Calculated properties

[r²SCAN on r²SCAN+rVV10 geometries] hydroxylated monoclinic HfO2(-111), with 2.3 terminal OH, 2.3 bridging OH and 2.3 H2O per nm², C atom (in C4F5; bonded to 2 C and F; C-C 1.33 to 1.43 Å, C-F 1.36 Å) of reacted hexafluorobutadiene (split into F (on Hf) and C4F5 (on O)), coverage 0.76 per nm² (remark: other products may be lower): ground-state Bader charge of C = 0.82 e, Bader atomic charge q(C) in the core-hole final state, hole charge counted = -0.57 e, adsorbate's uptake of Bader electrons in response to core ionisation (overstates the charge transfer) = 0.17
[r²SCAN on r²SCAN+rVV10 geometries] pristine cobalt (0001) substrate, C atom (bonded to 2 H and 2 C; one of 2 alike) of intact adsorbed BuOH, surface coverage 1.19 nm⁻²: ground-state Bader charge of C = 0.01 e
[r²SCAN on r²SCAN+rVV10 geometries] bare Ir(111), C atom (in C4H12N2Ti; bonded to 3 H and N; one of 4 alike) of the adsorbed product of the step Ti(NMe2)3* → Ti(NMe2)2* + NMe2* (earlier: Ti(NMe2)4 dissociates at its bond to NMe2), coverage 0.98 per nm² (remark: the product may have lower forms): ground-state Bader charge of C = 0.30 e, Bader atomic charge q(C) in the core-hole final state, hole charge counted = -0.80 e, adsorbate's uptake of Bader electrons in response to core ionisation (overstates the charge transfer) = 0.66, max–min spread in initial-state C 1s chemical shifts among like atoms = 0.47 eV
[r²SCAN on r²SCAN+rVV10 geometries] Si(111), with one CH3 on each top Si atom, surface C atom (bonded to 3 H, and to F of the adsorbate; 2.6 Å above the adsorbate-free surface's top heavy atom) beside reacted F2 (split into CH3F (with CH3 from the slab, with no bond to the surface) and F (on Si)), coverage 0.87 per nm² (remark: other products may be lower): ground-state Bader charge of C = 0.54 e, Bader atomic charge q(C) in the core-hole final state, hole charge counted = -0.44 e